When the (101) surface of Zr6Pb2O in P4/mnc (ending in O over Zr and, on the other side, ending in Zr over ZrPb) is calculated with r2SCAN meta-GGA, the mean surface energy γ is 1.24 J/m² and the mean tensile surface stress averaged over in-plane directions is 0.9 N/m.